Calculated properties

crystal	symmetry	system	functional	remark	result
rhombohedral Co3PtSi4	R3, No. 146	-	PET-OMat-S (machine-learned potential)	-	lowest optical phonon at the zone centre (negative if imaginary) 99.38 cm⁻¹
cubic ordered CdTe0.25S0.75	P-43m, No. 215	-	GGA-PBE	-	hole mass (harmonic mean over directions) 0.235 m_e
orthorhombic BiCoO2S	Pmm2, No. 25	pressurized to 4.5 GPa	optB88-vdW	-	volume 14 Å³ per atom
Na2ZnSnO4	P1	-	MACE-MPA-0+D3(BJ) (machine-learned potential)	-	energy of formation -1.8 eV per atom
monoclinic PtPd3Ge2Si2	Pm, No. 6	shear strain of +1.12% between the [100] and [010] directions	PET-MAD-S 1.6 (machine-learned potential)	-	energy relative to the unstrained cell 0.421 meV/atom; shear stress 0.791 GPa
orthorhombic ordered Hf0.25Zr0.75S2	Amm2, No. 38	-	GGA-PBE	doubtful: it includes the strain energy of another functional's geometry	energy of formation -1.4 eV per atom
TiSnSSe3	-	2D form, uniaxially strained by +3% along a shortest lattice vector, transverse dimensions unchanged	PET-MAD-S 1.6 (machine-learned potential)	-	energy relative to the unstrained cell 5.818 meV/atom; uniaxial stress, positive in tension 1.543 N/m
orthorhombic ordered In0.5Ga0.25Al0.25Sb0.25As0.75	Pmm2, No. 25	ε_[010] = +1%, uniaxial	GGA-PBEsol	-	volume 27 Å³ per atom
tetragonal TiMoRh3Co3	P4mm, No. 99	ε_biax = +0.8% in the (001) plane	LDA	-	density of states within about 0.2 eV of the Fermi level 0.855 states/eV per atom
beta-gallium(II) sulfide	P6_3/mmc, No. 194	ε_biax = +3% in the (0001) plane	PET-OMAD-S+D3(BJ) (machine-learned potential)	-	energy relative to the unstrained cell 15.63 meV/atom; mean in-plane stress, positive in tension 3.849 GPa
tetragonal SnHgSe2	P-4m2, No. 115	-	LDA	without LO-TO splitting	top optical phonon 144 cm⁻¹
tetragonal ordered Hf0.25Zr0.75O2	P-4m2, No. 115	ε_[110] = +1.6%, uniaxial	r²SCAN	-	mean transverse strain -0.298 %